Simulation summary

Lu₄B₆O₁₅ [#146] by r²SCAN, of the electrons alone, at long wavelengths → refractive index 1.631, birefringence 0.043
KNO [#11] by r²SCAN, of the electrons alone, at long wavelengths → refractive index 1.550, birefringence 0.213
MgSiF6 [R-3] by r²SCAN, of the electrons alone, at long wavelengths → refractive index 1.375, birefringence 0.001
ScTiTaO6 [C2/m] by PBEsol, of the electrons alone, at long wavelengths → refractive index 2.453, birefringence 0.176
CsAuF2 [P4/mmm] by r²SCAN, of the electrons alone, at long wavelengths → refractive index 1.664, birefringence 0.051
Tl₂Zr(PO₄)₂ [#147] by r²SCAN, of the electrons alone, at long wavelengths → refractive index 1.801, birefringence 0.012
ordered Mg₀.₇₅Zn₀.₂₅Te [#121] by r²SCAN, of the electrons alone → refractive index 2.356, birefringence 0.001
CaMgP₂O₇ (calcium magnesium diphosphate) [#5] by r²SCAN, of the electrons alone, at long wavelengths → refractive index 1.636, birefringence 0.028
NaBaLaCl6 [P3] by r²SCAN, of the electrons alone, at long wavelengths → refractive index 1.790, birefringence 0.037
NaBrCl₂ [#166] by r²SCAN, of the electrons alone, at long wavelengths → refractive index 1.753, birefringence 0.738
KNbB2O6 [Cm] by r²SCAN, of the electrons alone, at long wavelengths → refractive index 1.757, birefringence 0.114
LiLuO₂ [#62] by r²SCAN, of the electrons alone → refractive index 1.897, birefringence 0.113